DFT results

At the PET-OMat-S (machine-learned potential) level, Sr2BiI (P4/mmm) shows a lowest optical-branch frequency at the BZ center (negative for an imaginary mode) of 31.08 1/cm.

At the PBEsol level, rhombohedral CdGeN2 (#166) shows a lowest optical-branch frequency at the BZ center (negative for an imaginary mode) of 75.49 1/cm.

According to SevenNet-l3i5 (machine-learned potential), rhombohedral NbCoSi (#166) has a formation energy from the elements of -0.25 eV atom⁻¹.

At the r2SCAN level, rhombohedral KCd2Zn2As3 (#166) shows a formation energy from the elements of -0.37 eV atom⁻¹.

According to r2SCAN, cubic CaB6 (#221) has a speed of sound (longitudinal, polycrystalline) of 10.62 km/s, a S-wave velocity of the polycrystalline material of 6.115 km/s and an elastic Debye temperature θD of 934.8 K. In the lab, it shows a Debye temperature of 700 K (diffraction, x-ray).

At the HSE06 level, monoclinic CaZrTi2O7 (#5) shows a calculated bandgap energy of 5.46 eV.

According to HSE06, trigonal Cd2Mg6S5Te3 (#156) (+0.5% (0001) biaxial strain) has a CBM effective mass of 0.28 m_0.

At the r2SCAN level, hexagonal NbC (#187) shows a mean density of states in a window of roughly ±0.2 eV centred on EF of 0.793 states/eV per atom and an average Fermi velocity of 3.690 10⁵ m/s.

At the r2SCAN level, monoclinic Ba2Si3O8 (#12) shows a formation energy from the elements of -2.98 eV atom⁻¹. As measured, Ba2Si3O8 (P21/c) has a formation enthalpy of -1000.2 kcal/mol (298 K).

According to evGW0@PBEsol, Cs2BiSbO4 (C2) has a calculated bandgap energy of 3.86 eV.

At the HSE06 level, orthorhombic Sc2TaFe (#44) shows an atomic volume of 18.1 A^3/atom.

At the r2SCAN level, TiSe3 (Cmcm) shows a mean density of states in a window of roughly ±0.2 eV centred on EF of 0.069 states/eV per atom.

At the BEEF-vdW level, rhombohedral CoPtAl2 (#146) shows a mean density of states in a window of roughly ±0.4 eV centred on EF of 0.654 states/eV per atom.

At the r2SCAN level, tetragonal YPd2Sn2 (#139) shows a formation energy from the elements of -0.70 eV atom⁻¹.

At the r2SCAN-L level, Sr2Au2CoO2Se2 (I4/mmm) (remark: doubtful: it includes the strain energy of another functional's geometry) shows a formation energy from the elements of -1.29 eV atom⁻¹.

At the PET-OMat-S (machine-learned potential) level, trigonal BaYCu2Ga2 (#164) (uniaxial [1-100] strain of +2.4%) shows an atomic volume of 23.3 A^3/atom.